DFT results

r2SCAN gives intermetallic Ni₂Pt₆Ga (P4₂/mnm, no. 136) a mean Bader charge (Ni) of 0.46 e, a mean Bader charge (Pt) of -0.32 e and a mean Bader charge (Ga) of 1.00 e.
r2SCAN+rVV10 gives LiSbBr₄ (P2/m, no. 10) a mean electron effective mass of 0.51 electron masses.